Computed values

crystal	symmetry	case	theory	result
cubic W	Im-3m, cubic	+2.25% [110] uniaxial strain	spline MEAM (force field)	strain energy per atom 10.06 meV/atom; uniaxial normal stress (compression negative) 8.692 GPa
rhombohedral As2SSe2	R-3m, rhombohedral	(0001) in-plane biaxial strain of +1.5%	CHGNet 0.3.0+D3(BJ) (machine-learned potential)	strain energy per atom 1.327 meV/atom; average in-plane stress (tensile positive) 0.574 GPa
monoclinic ordered GaTe0.75Se0.25	Pm, monoclinic	[100]–[010] shear strain: +1.5%	PET-OMat-S+D3(BJ) (machine-learned potential)	strain energy per atom 0.477 meV/atom; shear stress τ 0.377 GPa
cubic BeTe	F-43m, cubic	-0.5% [001] uniaxial strain	r²SCAN	strain energy per atom 0.146 meV/atom; uniaxial normal stress (compression negative) -0.396 GPa
trigonal GaAlAsSb	P3m1, trigonal	(0001) in-plane biaxial strain of -1.2%	r²SCAN	strain energy per atom 3.622 meV/atom; average in-plane stress (tensile positive) -1.888 GPa
tetragonal CdHg2ZnTe4	P-4m2, tetragonal	(110) in-plane biaxial strain of -2%	GAM	strain energy per atom 3.774 meV/atom; average in-plane stress (tensile positive) -0.760 GPa
orthorhombic ordered Ga0.2Al0.8N	Imm2, orthorhombic	+0.5% [100] uniaxial strain	GGA-PBEsol	strain energy per atom 0.216 meV/atom; uniaxial normal stress (compression negative) 1.509 GPa
SrZnC2O6	R-3	+1.5% biaxial strain in the (10-10) plane, other dimensions held	BLYP	strain energy per atom 2.891 meV/atom; average in-plane stress (tensile positive) 2.450 GPa
PbCdSn2Se4	Pmmm	+2.25% shear strain between [100] and [010]	r²SCAN	strain energy per atom 0.608 meV/atom; shear stress τ 0.342 GPa
orthorhombic ordered Mg0.75Zn0.25O	Pmmm, orthorhombic	(001) in-plane biaxial strain of +1.2%	vdW-DF2	strain energy per atom 2.667 meV/atom; average in-plane stress (tensile positive) 3.705 GPa
MgCd4S2Se3	Imm2	-1.5% biaxial strain in the (001) plane	GGA-PBEsol	strain energy per atom 1.697 meV/atom; average in-plane stress (tensile positive) -0.698 GPa
zinc-blende AlP	F-43m	+1.5% shear strain between [110] and [001]	TM	strain energy per atom 0.874 meV/atom; shear stress τ 0.924 GPa